DFT results

With hybrid DFT (HSE06), we obtain for silver thallium tantalum oxide (AgTl₂TaO₄) in #8 a calculated direct gap E_g,dir of 3.537 eV.
Calculations on CuAu-ordered Al₀.₅Ga₀.₅N (superlattice with a 1 + 1 repeat) with DFT (PBEsol) yield a calculated band gap of 2.80 eV.
Calculations on lutetium indium gallium nitride (LuIn₂Ga₂N₅) in #44 with PET-MAD-S 1.6+D3(BJ) (machine-learned potential) yield a V/N of 13.8 Å³/atom.
Calculations on TaReS₃Se in #156 with rVV10 yield a c33 of 65.94 GPa, a c44 of 10.26 GPa and an isotropic Poisson ratio (VRH) of 0.324.